{"compound": "Cs2AgRhCl6", "space_group": "P-3m1", "system": "+2% (10-10) biaxial strain", "method": "DFT-r2SCAN", "E_strained − E_unstrained [meV per atom]": 1.686, "mean in-plane stress (negative in compression) [GPa]": 0.439}
{"compound": "BeZnGe2As4", "space_group": "I-4", "system": "uniaxially strained by +0.5% along [110]", "method": "SevenNet-l3i5+D3(BJ) (machine-learned potential)", "E_strained − E_unstrained [meV per atom]": 0.124, "uniaxial normal stress (compression negative) [GPa]": 0.374}
{"compound": "CuCdAlS3", "space_group": "Cm", "system": "+1% (001) biaxial strain", "method": "DFT-r2SCAN", "E_strained − E_unstrained [meV per atom]": 1.241, "mean in-plane stress (negative in compression) [GPa]": 0.963}
{"compound": "delafossite CuInO2", "system": "uniaxially strained by +1.5% along [11-20]", "method": "PBEsol+D3", "E_strained − E_unstrained [meV per atom]": 1.313, "uniaxial normal stress (compression negative) [GPa]": 1.833}
{"compound": "MgAg2SnTe4", "space_group": "I-4", "system": "+2.4% uniaxial strain along [100], other dimensions held", "method": "DFT-PBEsol", "E_strained − E_unstrained [meV per atom]": 3.040, "uniaxial normal stress (compression negative) [GPa]": 1.230}
{"compound": "Mg2Hg4Se5S", "space_group": "Cm", "system": "+1.5% biaxial strain in the (100) plane, other dimensions held", "method": "DFT-PBEsol", "E_strained − E_unstrained [meV per atom]": 4.159, "mean in-plane stress (negative in compression) [GPa]": 1.582}
{"compound": "ZnPbSn2P3Sb", "space_group": "P1", "system": "biaxially strained by +1% in the (100) plane, cell otherwise fixed", "method": "DFT-PBEsol", "E_strained − E_unstrained [meV per atom]": 1.632, "mean in-plane stress (negative in compression) [GPa]": 0.956}
{"compound": "ZnPt2In", "space_group": "Pmm2", "system": "+0.5% (010) biaxial strain", "method": "MACE-MPA-0 (machine-learned potential)", "E_strained − E_unstrained [meV per atom]": 0.456, "mean in-plane stress (negative in compression) [GPa]": 0.870}
{"compound": "ScBiO3", "space_group": "Cc", "system": "-3% (001) biaxial strain", "method": "DFT-r2SCAN", "E_strained − E_unstrained [meV per atom]": 13.57, "mean in-plane stress (negative in compression) [GPa]": -5.496}
{"compound": "Na3LiSr2O4", "space_group": "Cm", "system": "biaxially strained by +2% in the (100) plane, cell otherwise fixed", "method": "DFT-r2SCAN", "E_strained − E_unstrained [meV per atom]": 5.935, "mean in-plane stress (negative in compression) [GPa]": 3.123}
{"compound": "ilmenite-type ZnGeO3", "space_group": "R-3", "system": "+3% (11-20) biaxial strain", "method": "rigid-ion Morse (force field)", "E_strained − E_unstrained [meV per atom]": 16.24, "mean in-plane stress (negative in compression) [GPa]": 8.781}
{"compound": "TiSiC2", "space_group": "R3m", "system": "-1% (0001) biaxial strain", "method": "SCAN+rVV10", "E_strained − E_unstrained [meV per atom]": 3.357, "mean in-plane stress (negative in compression) [GPa]": -4.534}